First-principles data

DFT (PBEsol) predicts that SrCaYAgSe4 (P2/m) has a theoretical band-gap energy of 0.66 eV.